Calculated properties

With DFT (PBEsol), we obtain for monoclinic ZrO2, space group P21/c, doped with aluminum (6.25% of cation sites) and containing 1.56% compensating oxygen vacancies (coherent with the (001) plane of the polar phase at -3% biaxial strain, in its own most stable orientation, one SQS supercell (Zr30Al2O63)) (remark: not checked against measurements) an energy relative to the polar Pca21 film of -35.6 meV per formula unit.
With optB88-vdW on rev-vdW-DF2 geometries, we obtain for an ordered monolayer of the silanetriol C12H28O3Si (O-H* + R-Si(OH)3 → O-Si(OH)2R* + H2O, R = dodecyl) on 4H-SiC(0001), with one OH on each top Si atom (molecules packed at 4.88 per nm², 2 to a cell) (remark: this kind of calculation missed its lab check; on the hexagonally stacked one of this polytype's two terraces; such changes were mostly too negative; the silanes aren't cross-linked) a change in work function on coating (the step in the vacuum level, with no band bending) of -0.05 eV.
Calculations on the reaction HCl(g) → HCl(surface, split or whole) on restructured a-Si3N4 with NH2 and NH groups after adsorption of 6.9 HCl molecules per nm² (1.16 nm² surface cell) with RPBE//r2SCAN+rVV10 (remark: not checked against measurements; a rebuilt layer, which a real surface needn't reach; its edge-sharing tetrahedra may be unusually reactive; one patch of a glass that a learned potential made) yield a mean reaction energy (from zero up to this coverage) of -0.91 eV and a mean reaction energy (from 5.2 per nm² up to this coverage) of -0.52 eV.
Calculations on the Al(OH)2(H2O)-NHAl(OH)2(H2O) + HF2⁻ + NH4⁺ reaction (aqueous, Al-N cleavage, AlN cluster model) (3 additional explicit water molecules, 1 M preassociated etchant, incoming ligand binds to the metal first) with r2SCAN-D4/SMD//B3LYP-D4 (remark: this method missed its lab check; the metal has fewer neighbors than in many solids, so may react far more easily than its film; the metal may hold too few waters; ωB97M-V's barriers on metals are below measured ones; forms with a further bridge, which can be much lower, were left out) yield a Gibbs energy barrier at 25 °C (largest rise from the reactants or any minimum reached first) of 40.2 kJ/mol and a log10 of the Eyring rate per bond in s⁻¹ (25 °C, 1 mol/L of preassociated etchant) of 5.7.
With transition-state theory on HSE06-D3(BJ)//r2SCAN+rVV10, we obtain for isopropoxodimethylaluminium adsorbed on amorphous SiO2 with 4.1 OH per nm² (1.45 nm² cell, gas at 10 Pa) (remark: not checked against measurements; one patch of a glass that a learned potential made; the reference surface relaxed to a lower form; the slab has a lower form) a log10 of the equilibrium fractional coverage by the intact molecule, ignoring reactions (250 °C) of -0.1.
Calculations on the Mn–Ga pair (neutral atoms, isolated) (classical trajectories on the repulsive branch of the lowest potential curve found, at the stated c.m. energy) with scalar-relativistic CCSD(T) (remark: not checked against measurements; less sure, as one determinant describes the pair poorly) yield a momentum-transfer cross section (at 100 eV) of 3.61 Å², a momentum-transfer cross section (at 300 eV) of 2.18 Å², a momentum-transfer cross section (at 1000 eV) of 1.12 Å² and a momentum-transfer cross section (at 3000 eV) of 0.578 Å².
Calculations on the bound O–vacancy pair, with the vacancy on the Ti site, in Ti5Si3 (P6_3/mcm, #193) (the lowest of the inequivalent Ti sites, O next to 5 Ti, including the vacancy's formation, O taken from O2 gas, removed Ti referred to the pure element) with RPBE on rescaled r2SCAN geometries (remark: not checked against measurements; a site further from the vacancy may bind it more) yield a solution energy (without zero-point energy) of -1.66 eV and a solution energy (with zero-point energy from r2SCAN) of -1.63 eV.
Calculations on an O atom (bonded to Ru, and to Ga of the surface) of intact adsorbed RuO4 on clean a-InGaZnO4 slab (adsorbed at an areal density of 0.86/nm²) with PBEsol ΔSCF on r2SCAN+rVV10 geometries (remark: its lab check passed, but had no case like this; one small patch, and a learned potential made the glass; less sure, as electrons probably drifted into a level that the hole pulls down) yield a core-level O 1s binding energy (from the vacuum level of the adsorbate-free surface, calibrated to one measured line) of 536.45 eV and a core-level O 1s binding-energy shift (relative to the substrate's own line) of 0.36 eV.
Calculations on the reaction N(surface) + 3 HF(g) → 3 F(surface) + NH3(g) on AlN(10-10), initially unterminated, after 4.3 N/nm² were exchanged for 3 F each (0.93 nm² surface cell) with HSE06//r2SCAN+rVV10 (remark: not checked against measurements; a rebuilt layer, which a real surface needn't reach) yield a mean reaction energy (from zero up to this coverage) of -5.26 eV and a mean reaction energy (from 3.2 per nm² up to this coverage) of -3.87 eV.
With ωB97M-V//ωB97X-D3(BJ), we obtain for gaseous Mo(CO)2(PMe3) (name: dicarbonyl(trimethylphosphine)molybdenum) (remark: not checked against measurements) a vertical ionization energy of 6.74 eV, an adiabatic ionization energy of 6.34 eV, a vertical electron affinity of 0.64 eV, an adiabatic electron affinity of 0.69 eV and an anion vertical detachment energy of 0.73 eV.
With r2SCAN+rVV10, we obtain for the reaction Ca* + 2 F* + SiBr4(g) → Ca vacancy + CaFBr(g) + SiFBr3(g) at a top Ca atom (originally bonded to 7 F) on CaF2 surface with (111) orientation (1.52 nm² surface cell) (remark: this method missed its lab check on which materials etch) an overall reaction energy per atom removed of 5.62 eV.
Calculations on gaseous Mo(NtBu)H2⁻ (quartet, anion of: (tert-butylimido)dihydridomolybdenum) with B2GP-PLYP-D3(BJ)//ωB97X-D3(BJ) yield an electronic energy of the doublet relative to the quartet of 0.11 eV.
With B2GP-PLYP-D3(BJ)//ωB97X-D3(BJ), we obtain for the gas-phase dissociative ionization e⁻ + GeH2(OMe2) → GeH(OMe2) + H⁺ + 2 e⁻ (remark: not checked against measurements) a thermochemical threshold energy at 0 K of 16.51 eV.
Calculations on the Sn-decorated (10-12)[1-210] symmetric tilt grain boundary in hcp Ru (on Ru sites, solute coverage 2.92 atoms/nm²) with PBEsol + Landauer transport (remark: the same calculation in r2SCAN missed its lab check on pure metals' clean boundaries; may not be converged) yield a specific resistance added to the clean boundary's of 0.105 fΩ m², a specific resistance of 0.649 fΩ m², a mean electron reflection probability of 52.9 % and a Landauer conductance per area of 0.8152 ×10¹⁵ S/m².
With DD-RSH-CAM, we obtain for a vanadium atom occupying an Y lattice site in cubic Y2O3 (at the 24d position, 6 × O at ⟨d⟩ = 2.28 Å) (remark: less sure for a partly filled d or f shell; a charge may not be stable; the carriers may be the host's own; the host's gap may be too wide; this method missed its lab check) a transition level above valence band (-1/-2) of 7.03 eV and a transition level below conduction band (-1/-2) of 0.05 eV.
Calculations on interstitial O2 in amorphous In-Ga-O (In:Ga = 1:1) (at a void-edge site hosting molecular O2 (S = 1) at q = 0, neither O coordinated to a metal, EF = EC, O2 gas reference) with DD-PBE0 (remark: a learned potential made the glass; not checked against measurements, and a related check on crystals missed; without dispersion; one site in one model) yield a formation energy (charge 0) of 0.79 eV, a formation energy (charge -1) of -0.11 eV and a formation energy (charge -2) of -0.85 eV.